Simulation summary

formula & space group & theory & shear modulus [GPa] & Young's modulus [GPa] \\
\hline
orthorhombic Mo4Fe3Si5 & No. 38 & DFT-r2SCAN & 129 & 328 \\
cubic Mn3Ni24Ge4Sb & No. 221 & DFT-r2SCAN & 91 & 237 \\
monoclinic Nb4ZnSi7 & No. 5 & DFT-r2SCAN & 127.7 & 308 \\
monoclinic MnVO4 & No. 8 & r2SCAN+U & 54 & 137 \\